crystal  symmetry  theory  mean atomic volume [Å^3/atom]
trigonal La<sub>21</sub>As<sub>16</sub>Te<sub>8</sub>  P-3m1  r2SCAN+rVV10  32.7
orthorhombic LiBiMgMoO<sub>6</sub>  Pnma  DFT (r2SCAN)  13.9
ZrNiGe  P-62m  DFT (r2SCAN)  15.6
hexagonal Mo<sub>3</sub>Au<sub>2</sub>N<sub>2</sub>  P6<sub>3</sub>/mmc  DFT (r2SCAN)  12.9